Relaxed structures from a DFT study of CF4 adsorbed on bare GaAs(110)

They can include metastable forms and reference structures, such as a clean host or a free molecule. Learned potentials proposed many of the starting structures, and made any amorphous part.

A slab (As30CF4Ga30), relaxed in r2SCAN+rVV10 with the first 24 atoms held:
65
Lattice="11.9803 0 0 0 11.2952 0 0 0 25" pbc="T T F"
As 1.997 1.584 5
As 5.99 1.583 5.001
As 9.984 1.584 5
As 1.997 7.231 5
As 5.99 7.231 5
As 9.984 7.231 5
Ga 0 0.397 5.671
Ga 3.993 0.396 5.671
Ga 7.987 0.396 5.671
Ga 0 6.044 5.671
Ga 3.993 6.044 5.671
Ga 7.987 6.044 5.671
Ga 1.996 2.787 7.159
Ga 5.99 2.787 7.159
Ga 9.984 2.787 7.159
As 0 4.211 7.239
As 3.993 4.21 7.239
As 7.987 4.21 7.239
Ga 1.997 8.434 7.158
Ga 5.99 8.434 7.159
Ga 9.984 8.434 7.158
As 0 9.858 7.238
As 3.994 9.858 7.238
As 7.987 9.858 7.238
As 1.997 1.43 9.231
As 5.99 1.431 9.231
As 9.984 1.429 9.23
Ga 0 5.647 9.233
Ga 3.993 5.647 9.232
Ga 7.988 5.648 9.231
As 1.997 7.081 9.233
As 5.99 7.081 9.233
As 9.984 7.082 9.232
Ga 0.001 11.29 9.233
Ga 3.994 11.29 9.233
Ga 7.986 11.291 9.234
As -0.001 4.21 11.225
As 3.991 4.208 11.223
As 7.99 4.209 11.22
As 0.001 9.858 11.23
As 3.994 9.86 11.228
As 7.986 9.859 11.232
Ga 1.994 2.786 11.303
Ga 5.991 2.792 11.299
Ga 9.985 2.785 11.3
Ga 1.999 8.436 11.307
Ga 5.989 8.435 11.307
Ga 9.983 8.435 11.305
Ga 0.001 0.4 12.795
Ga 3.996 0.401 12.795
Ga 7.985 0.402 12.795
Ga 0 6.044 12.792
Ga 3.991 6.04 12.79
Ga 7.992 6.039 12.788
As 1.997 1.588 13.463
As 5.991 1.599 13.455
As 9.984 1.587 13.463
As 1.997 7.229 13.465
As 5.993 7.218 13.459
As 9.983 7.231 13.463
F 4.128 9.912 14.983
F 6.145 10.108 15.756
C 4.875 9.972 16.091
F 4.707 8.861 16.78
F 4.49 11.012 16.809

A slab (As30CF4Ga30), relaxed in r2SCAN+rVV10 with the first 24 atoms held:
65
Lattice="11.9803 0 0 0 11.2952 0 0 0 25" pbc="T T F"
As 1.997 1.584 5
As 5.99 1.583 5.001
As 9.984 1.584 5
As 1.997 7.231 5
As 5.99 7.231 5
As 9.984 7.231 5
Ga 0 0.397 5.671
Ga 3.993 0.396 5.671
Ga 7.987 0.396 5.671
Ga 0 6.044 5.671
Ga 3.993 6.044 5.671
Ga 7.987 6.044 5.671
Ga 1.996 2.787 7.159
Ga 5.99 2.787 7.159
Ga 9.984 2.787 7.159
As 0 4.211 7.239
As 3.993 4.21 7.239
As 7.987 4.21 7.239
Ga 1.997 8.434 7.158
Ga 5.99 8.434 7.159
Ga 9.984 8.434 7.158
As 0 9.858 7.238
As 3.994 9.858 7.238
As 7.987 9.858 7.238
As 1.997 1.431 9.231
As 5.989 1.431 9.231
As 9.984 1.429 9.23
Ga 0 5.647 9.233
Ga 3.992 5.646 9.232
Ga 7.987 5.647 9.231
As 1.996 7.081 9.232
As 5.989 7.081 9.233
As 9.984 7.082 9.231
Ga 0.001 11.291 9.233
Ga 3.993 11.291 9.232
Ga 7.985 11.292 9.233
As 3.991 4.21 11.224
As 7.989 4.209 11.221
As 11.979 4.21 11.224
As 0 9.859 11.229
As 3.994 9.86 11.225
As 7.986 9.859 11.231
Ga 1.994 2.787 11.303
Ga 5.99 2.791 11.299
Ga 9.984 2.785 11.3
Ga 1.998 8.436 11.306
Ga 5.989 8.436 11.307
Ga 9.983 8.436 11.304
Ga -0.001 0.4 12.794
Ga 3.993 0.4 12.793
Ga 7.984 0.401 12.797
Ga 3.991 6.043 12.791
Ga 7.991 6.039 12.788
Ga 11.979 6.044 12.79
As 1.995 1.589 13.462
As 5.989 1.596 13.456
As 9.982 1.589 13.463
As 1.994 7.229 13.464
As 5.994 7.221 13.46
As 9.983 7.232 13.463
F 4.072 9.894 14.942
F 6.025 10.128 15.854
C 4.733 10.006 16.1
F 4.297 11.078 16.738
F 4.513 8.928 16.824

A slab (As30CF4Ga30), relaxed in r2SCAN+rVV10 with the first 24 atoms held:
65
Lattice="11.9803 0 0 0 11.2952 0 0 0 25" pbc="T T F"
As 1.997 1.584 5
As 5.99 1.583 5.001
As 9.984 1.584 5
As 1.997 7.231 5
As 5.99 7.231 5
As 9.984 7.231 5
Ga 0 0.397 5.671
Ga 3.993 0.396 5.671
Ga 7.987 0.396 5.671
Ga 0 6.044 5.671
Ga 3.993 6.044 5.671
Ga 7.987 6.044 5.671
Ga 1.996 2.787 7.159
Ga 5.99 2.787 7.159
Ga 9.984 2.787 7.159
As 0 4.211 7.239
As 3.993 4.21 7.239
As 7.987 4.21 7.239
Ga 1.997 8.434 7.158
Ga 5.99 8.434 7.159
Ga 9.984 8.434 7.158
As 0 9.858 7.238
As 3.994 9.858 7.238
As 7.987 9.858 7.238
As 1.997 1.431 9.23
As 5.99 1.431 9.231
As 9.984 1.429 9.23
Ga 0 5.648 9.231
Ga 3.994 5.647 9.232
Ga 7.988 5.646 9.232
As 1.998 7.081 9.233
As 5.991 7.081 9.233
As 9.984 7.082 9.231
Ga 0.001 11.291 9.234
Ga 3.994 11.291 9.232
Ga 7.986 11.291 9.233
As 3.997 4.209 11.223
As 7.989 4.21 11.225
As 11.979 4.209 11.22
As 0.002 9.859 11.232
As 3.993 9.861 11.226
As 7.987 9.858 11.229
Ga 1.997 2.791 11.299
Ga 5.994 2.786 11.303
Ga 9.984 2.785 11.3
Ga 1.999 8.435 11.306
Ga 5.989 8.436 11.306
Ga 9.985 8.436 11.304
Ga 0.002 0.402 12.796
Ga 3.993 0.4 12.794
Ga 7.987 0.4 12.795
Ga 3.997 6.041 12.791
Ga 7.988 6.044 12.791
Ga 11.976 6.039 12.788
As 1.997 1.597 13.456
As 5.991 1.589 13.463
As 9.984 1.588 13.463
As 1.995 7.219 13.459
As 5.992 7.229 13.464
As 9.985 7.231 13.463
F 3.906 9.91 14.966
F 1.908 10.108 15.785
C 3.186 9.978 16.092
F 3.373 8.874 16.787
F 3.585 11.026 16.791

A slab (As30CF4Ga30), relaxed in r2SCAN+rVV10 with the first 24 atoms held:
65
Lattice="11.9803 0 0 0 11.2952 0 0 0 25" pbc="T T F"
As 1.997 1.584 5
As 5.99 1.583 5.001
As 9.984 1.584 5
As 1.997 7.231 5
As 5.99 7.231 5
As 9.984 7.231 5
Ga 0 0.397 5.671
Ga 3.993 0.396 5.671
Ga 7.987 0.396 5.671
Ga 0 6.044 5.671
Ga 3.993 6.044 5.671
Ga 7.987 6.044 5.671
Ga 1.996 2.787 7.159
Ga 5.99 2.787 7.159
Ga 9.984 2.787 7.159
As 0 4.211 7.239
As 3.993 4.21 7.239
As 7.987 4.21 7.239
Ga 1.997 8.434 7.158
Ga 5.99 8.434 7.159
Ga 9.984 8.434 7.158
As 0 9.858 7.238
As 3.994 9.858 7.238
As 7.987 9.858 7.238
As 1.997 1.431 9.23
As 5.99 1.43 9.232
As 9.983 1.429 9.23
Ga -0.001 5.648 9.231
Ga 3.994 5.647 9.232
Ga 7.987 5.646 9.232
As 1.997 7.081 9.232
As 5.99 7.081 9.233
As 9.983 7.082 9.231
Ga 0.001 11.291 9.234
Ga 3.993 11.29 9.233
Ga 7.986 11.291 9.233
As 3.996 4.208 11.222
As 7.987 4.21 11.225
As 11.977 4.208 11.219
As 0.001 9.858 11.232
As 3.992 9.86 11.227
As 7.986 9.858 11.23
Ga 1.996 2.791 11.297
Ga 5.993 2.785 11.303
Ga 9.982 2.785 11.3
Ga 1.998 8.434 11.307
Ga 5.988 8.436 11.306
Ga 9.984 8.436 11.305
Ga 0.002 0.402 12.795
Ga 3.992 0.4 12.795
Ga 7.986 0.4 12.795
Ga 3.996 6.04 12.79
Ga 7.987 6.044 12.791
Ga 11.974 6.038 12.787
As 1.996 1.599 13.454
As 5.99 1.588 13.464
As 9.983 1.588 13.463
As 1.993 7.216 13.458
As 5.99 7.229 13.464
As 9.984 7.231 13.463
F 3.84 9.904 14.982
F 1.819 10.096 15.745
C 3.09 9.98 16.087
F 3.266 8.886 16.8
F 3.462 11.038 16.784
